HSE06 hybrid DFT gives the Na–Ag complex (Na<sub>Zn</sub>–Ag<sub>Zn</sub>) in wurtzite zinc monoxide (P6<sub>3</sub>mc, #186) (lowest-energy structure taken separately for each charge) (remark: the pair may not be bound; it may have changed its form; not checked against measurements) a CTL (-1/-2) referenced to the valence band edge, +2% in-plane biaxial strain on (001) of 1.890 eV.